First-principles data

- beta′-molybdenum trioxide: r2SCAN+U enthalpy of formation -1.90 eV/atom [observed: MoO3 (molybdite, Pnma): formation enthalpy = -745.2 kJ/mol (298 K)]
- Al2Co (space group P-62m, No. 189): r²SCAN enthalpy of formation -0.33 eV/atom
- AlMn2MgGe2 (space group P4/nmm, No. 129): r²SCAN enthalpy of formation -0.23 eV/atom
- Cu2RuCa3 (space group P63/mcm, No. 193): r²SCAN enthalpy of formation 0.05 eV/atom
- SrGePN3 (space group Pnma, No. 62): r²SCAN enthalpy of formation -0.79 eV/atom
- Be3ZnO4 (space group I-42m, No. 121): r²SCAN enthalpy of formation -2.56 eV/atom
- CrZr2B2 (space group P4/mbm, No. 127): r²SCAN enthalpy of formation -0.53 eV/atom
- Al5Ni6Zr2 (space group Pm-3, No. 200): r²SCAN enthalpy of formation -0.63 eV/atom